We ran r2SCAN+rVV10 on C12H8CdN2O3S2 (P-1) and found that its C 2p electron count per atom (filled states) is 2.8, its mean energy of the filled carbon 2p states measured from the valence band edge is -5.21 eV, its O 2p electron count per atom (filled states) is 4.9, its mean energy of the filled oxygen 2p states measured from the valence band edge is -3.48 eV, its S 3p electron count per atom (filled states) is 3.0 and its mean energy of the filled sulfur 3p states measured from the valence band edge is -2.30 eV.